First-principles data

With PBEsol, we obtain for NiWTa3Si (Cmm2) an energy of formation of -0.4 eV/atom.

With r2SCAN, we obtain for PtSi on InGaAs2(110) an interface energy of 0.759 J/m².

Calculations on P42/mnm IrO2(100) on P42/mnm RuO2(100), fit 4 with r²SCAN+rVV10 yield a work of separation of 4.79 J/m², a shortest distance across of 1.93 Å and a contact potential of 0.330 eV.

Calculations on Sn3Zn4Hg4PbO16 (P2) with r2SCAN yield an energy of formation of -1.2 eV/atom.